Calculated properties

Task: estimate the revPBE result for BeCd2HgTe4 (space group Pm) (remark: doubtful: the cell isn't fully relaxed).
Answer: atomic volume 34 A^3/atom